Within r2SCAN+D3(BJ), PHF2 (P2_12_12_1) (under biaxial strain of +1% in the (001) plane) is found to have a maximum distance from F to its first-shell neighbors of 1.611 Å and an ε⊥ (normal to the (001) plane) of -0.168 %.

Within GGA-PBE, HfNF (P-1) (under biaxial strain of +2% in the (001) plane) is found to have a maximum distance from F to its first-shell neighbors of 2.465 Å and an ε⊥ (normal to the (001) plane) of -1.348 %.

Bi2RbCsF8 (P2/m) (under biaxial strain of +1% in the (010) plane) was studied in GGA-PBEsol, where its maximum distance from F to its first-shell neighbors equals 2.603 Å and its ε⊥ (normal to the (010) plane) equals -0.846 %.

Within GGA-PBE, Ti2Ba2N3F3 (Cm) (under biaxial strain of +0.8% in the (010) plane) is found to have a maximum distance from F to its first-shell neighbors of 2.148 Å and an ε⊥ (normal to the (010) plane) of -0.309 %.

Ti2NF2Cl (Pmmm) ([010] axis strained uniaxially by -2%) was studied in GGA-PBEsol, where its maximum distance from F to its first-shell neighbors equals 1.928 Å and its mean transverse normal strain equals 0.217 %.

Zn3Ge3P4F4 (Imm2) (under 3 GPa pressure) was studied in GGA-PBE (remark: doubtful), where its maximum distance from F to its first-shell neighbors equals 2.110 Å.

Re2N3F3 (C2) ([001] axis strained uniaxially by -0.75%) was studied in GGA-PBEsol, where its maximum distance from F to its first-shell neighbors equals 2.069 Å and its mean transverse normal strain equals 0.209 %.

Within r2SCAN+D3(BJ), orthorhombic AgF2 ([100] axis strained uniaxially by -2%) is found to have a maximum distance from F to its first-shell neighbors of 2.091 Å and a mean transverse normal strain of 0.866 %.

Within GGA-PBE, ZnCo3F8 (P2/m) ([010] axis strained uniaxially by -3%) is found to have a maximum distance from F to its first-shell neighbors of 2.068 Å and a mean transverse normal strain of 1.266 %.

CoLiF4 (P2_1/c) ([100] axis strained uniaxially by -2%) was studied in GGA-PBE (remark: not the ground state), where its maximum distance from F to its first-shell neighbors equals 2.020 Å and its mean transverse normal strain equals 0.546 %.

Within GGA-PBEsol, AgLiF4 (P2_1/c) (under 5 GPa pressure) is found to have a maximum distance from F to its first-shell neighbors of 2.001 Å and a (V − V0)/V0 of -14.16 %.

Within GGA-PBEsol, MnNF (Pmn21) is found to have a maximum distance from F to its first-shell neighbors of 2.183 Å.

Within GGA-PBE, FeCrNa2F6 (C2/m) (under biaxial strain of -2% in the (001) plane) is found to have a maximum distance from F to its first-shell neighbors of 2.328 Å and an ε⊥ (normal to the (001) plane) of 1.460 %.